Calculated properties

rev-vdW-DF2 predicts that rhombohedral Re$_{4}$S$_{4}$Te$_{3}$Se in No. 160 has an electronic density of states near the Fermi level (within about 0.4 eV) of 0.133 states/eV per atom.